crystal  space group  case  functional  remark  ΔEf [eV per atom]  observed
SnI2  -  sheet  PBE+D2  doubtful: it includes the strain energy of another functional's geometry  -0.8  -
NaLiTa2O6  Amm2  -  r²SCAN  doubtful: it includes the strain energy of another functional's geometry  -2.9  -
ordered In₂S₁.₅Se₁.₅  P2/m, No. 10  -  PBE+D3(BJ)  -  -0.6  -
Cd₃Hg₄S₄Se₃  R3m, No. 160  -  PBEsol  -  -0.4  -
ErSc  P-6m2  -  PET-OMat-S (machine-learned potential)  -  0.0  -
beta-cristobalite SiO₂  I-42d, No. 122  -  WC  -  -2.8  SiO2 (phase not stated): formation enthalpy = -217.7 kcal/mol (298 K, crystalline)
In₃AlP₂N₂  Ima2, No. 46  -  PET-MAD-S 1.6 (machine-learned potential)  -  -0.3  -
InAlPAs  R3m, No. 160  -  MACE-MPA-0 (machine-learned potential)  -  -0.3  -
MgMn₅Ir₂  Amm2, No. 38  -  MACE-MPA-0 (machine-learned potential)  -  -0.1  -
Ba₂MnNiO₆  P4/mmm, No. 123  -  PBE  -  -1.8  -
NaZnHCl₂  Pmmm, No. 47  -  PBEsol  -  -1.0  -
WGeSi  I4mm, No. 107  -  PET-MAD-S 1.6 (machine-learned potential)  -  -0.1  -
Hf₂Ru₂VN₅  I4/mmm, No. 139  -  PBEsol  -  -0.8  -
ScGaO₃  R3c, No. 161  -  LDA  doubtful: it includes the strain energy of another functional's geometry  -3.0  -
HfZrSnS6  P3m1  -  LDA  doubtful: it includes the strain energy of another functional's geometry  -1.5  -
ordered CdSe₀.₅Te₀.₅  P-4m2, No. 115  -  SCAN  doubtful: it includes the strain energy of another functional's geometry  -0.6  -
CdZnSSe  Cm, No. 8  -  LDA  doubtful: it includes the strain energy of another functional's geometry  -0.7  -
Al8PAs7  Pm  -  MS2  doubtful: it includes the strain energy of another functional's geometry  -0.6  -
SrCaZr₂O₆  Cmmm, No. 65  -  r²SCAN  -  -3.5  -
ErFe₂Co₂B  Cmm2, No. 35  -  PBE  -  -0.3  -
NiCu₂  Fm-3m, No. 225  -  PET-OMat-S (machine-learned potential)  -  0.4  -
TaMoN₂  P-6m2, No. 187  -  PBE  -  -0.9  -
Na2Mg2CSe  Pmm2  -  PBEsol  -  0.0  -
ordered In₀.₇₅Ga₀.₂₅Se  I-42m, No. 121  -  TPSS  -  -0.5  -
ZrMoN₂  P-3m1, No. 164  -  PBEsol  -  -1.0  -
Sb₂O₃  P4₂/mcm, No. 132  -  LDA  -  -1.1  Sb2O3 (cubic, Fd-3m): formation enthalpy = -708.8 kJ/mol, or -1.469 eV/atom (298 K)
AlGaMgS₄  R3m, No. 160  -  MACE-MPA-0 (machine-learned potential)  -  -0.9  -
TlMn6VO12  C2/m  -  PBE+U  -  -1.9  -
Sc₂Pb  P6₃/mmc, No. 194  -  PW91  doubtful: it includes the strain energy of another functional's geometry  -0.3  -
Ti₂BSn  P6₃/mmc, No. 194  -  PBEsol  -  -0.6  -
CaPbSn2Se6  P4/mmm  -  PET-OMat-S (machine-learned potential)  -  -0.3  -
ScInN2  P4/mmm  -  r²SCAN  -  -1.0  -